{"compound": "all-amorphous HfO₂-on-InGa₃Zn₂O₈ stack", "system": "Hf atom (bonded to 6 O at 2.01 to 2.31 Å and 2 F at 2.24 to 2.52 Å; bonded to the added F; 0.2 Å into the amorphous HfO2 from the interface) at an O vacancy with added 2 F (charge 0; 1.4 Å into the amorphous HfO2 from the interface) in a stack", "method": "PBEsol ΔSCF on HSE06 geometries", "remark": "atoms' shifts narrowly missed their lab check; one small model of the interface; includes a wider rearrangement of the stack; the frozen core made Hf's shifts 21% too large in test molecules", "Hf 4f CLS vs. mean BE inside defect-free a-HfO₂ [eV]": -0.20, "Hf 4f binding energy shift due to initial-state effects, relative to the line averaged over the interior of the amorphous HfO₂ before the defect is introduced [eV]": -0.24, "final-state term in ΔEB(Hf 4f), taking the interior mean of the defect-free amorphous HfO₂ as zero [eV]": 0.04}
{"compound": "monoclinic HfO2", "space_group": "P21/c", "system": "S on O's site next to Sr on Hf's site, charge -2, on the O site with 3 Hf at 2.04 to 2.14 Å, atom: Hf with 6 O at 2.03 to 2.23 Å and 1 S at 2.42 Å, 2.4 Å from the defect", "method": "r²SCAN ΔSCF", "remark": "such values missed their lab check, which had only other elements; the frozen core may make Hf's shifts 10 to 20% too large", "Hf 4f core-level binding energy shift from the defect-free crystal [eV]": -0.69, "Hf 4f initial-state CLS vs. defect-free bulk [eV]": -0.50, "core-hole screening component of the hafnium 4f XPS chemical shift vs. the defect-free crystal [eV]": -0.19}
{"compound": "ordered Hf₀.₅Zr₀.₅O₂", "space_group": "Pc, no. 7", "system": "complex formed by Y incorporated on the Hf sublattice and C incorporated on the O sublattice (Y_Hf–C_O), polar orthorhombic phase, Hf and Zr in alternate (001) planes, charge -1, on the O site with 2 Hf at 2.12 to 2.24 Å and 2 Zr at 2.15 to 2.26 Å, atom: Hf with 6 O at 2.04 to 2.22 Å and 1 C at 2.12 Å, 2.1 Å from the defect", "method": "r²SCAN ΔSCF", "remark": "such values missed their lab check, which had only other elements; the frozen core may make Hf's shifts 10 to 20% too large", "Hf 4f core-level binding energy shift from the defect-free crystal [eV]": -1.00, "Hf 4f initial-state CLS vs. defect-free bulk [eV]": -0.76, "core-hole screening component of the hafnium 4f XPS chemical shift vs. the defect-free crystal [eV]": -0.24}
{"compound": "layer of (001)-oriented m-HfO₂ with an amorphous SiO₂ underlayer", "system": "Hf atom (bonded to 7 O at 2.04 to 2.48 Å; 4.6 Å from the defect's centre; 1.2 Å into the monoclinic HfO2 from the interface) at interstitial H (charge +1; 0.6 Å into the amorphous SiO2 from the interface) in a stack", "method": "r²SCAN ΔSCF on HSE06 geometries", "remark": "atoms' shifts narrowly missed their lab check; one small model of the interface; the frozen core made Hf's shifts 21% too large in test molecules", "XPS binding-energy shift of Hf 4f from the same atom's defect-free value [eV]": 0.30}
{"compound": "all-amorphous HfO₂-on-InGaZnO₄ stack", "system": "Hf atom (bonded to 6 O at 2.03 to 2.19 Å; 3.4 Å from the defect's centre; 0.1 Å into the amorphous InGaZnO4 from the interface) at an O vacancy with added H (charge +3; 2.7 Å into the amorphous HfO2 from the interface) in a stack", "method": "PBEsol ΔSCF on HSE06 geometries", "remark": "atoms' shifts narrowly missed their lab check; one small model of the interface; includes a wider rearrangement of the stack; atoms move off their sites; the passivant doesn't stay bonded at the defect; the frozen core made Hf's shifts 21% too large in test molecules", "XPS binding-energy shift of Hf 4f from the same atom's defect-free value [eV]": 0.33, "initial-state contribution to the Hf 4f core-level shift relative to the same atom without the defect [eV]": 0.25, "final-state contribution to the Hf 4f core-level shift relative to the same atom without the defect [eV]": 0.08}